[r²SCAN] AgZnF6 (space group P-31c): electron mass (in the ab plane) = 6.7 m_e, electron mass (along c) = 2.9 m_e
[r2SCAN+U+rVV10] Br₅MnRb₃ (space group I4/mcm): electron mass (in the ab plane) = 0.95 m_e, electron mass (along c) = 0.90 m_e